* cyclo[C(CH<sub>2</sub>CH<sub>3</sub>)(SiH<sub>3</sub>)CHCHCHCH](ads) on NiSi<sub>2</sub>(111), Si-terminated: r²SCAN+rVV10//rev-vdW-DF2 (remark: the same calculation in rev-vdW-DF2 missed its lab check on binding energies) adsorption Gibbs free energy ΔG<sub>ads</sub>(T, p) at T = 200 °C and p = 10 Pa, harmonic approximation 0.46 eV, adsorption Gibbs free energy ΔG<sub>ads</sub>(T, p) at T = 300 °C and p = 10 Pa, harmonic approximation 0.75 eV, adsorption Gibbs free energy ΔG<sub>ads</sub>(T, p) at T = 400 °C and p = 10 Pa, harmonic approximation 1.05 eV
* Hacac adsorbed on Al-terminated θ-CuAl2(001), Hacac: acetylacetone (enol): rev-vdW-DF2 (remark: this method missed its lab check on binding energies) adsorption Gibbs free energy ΔG<sub>ads</sub>(T, p) at T = 200 °C and p = 10 Pa, harmonic approximation -0.49 eV, adsorption Gibbs free energy ΔG<sub>ads</sub>(T, p) at T = 300 °C and p = 10 Pa, harmonic approximation -0.18 eV, adsorption Gibbs free energy ΔG<sub>ads</sub>(T, p) at T = 400 °C and p = 10 Pa, harmonic approximation 0.13 eV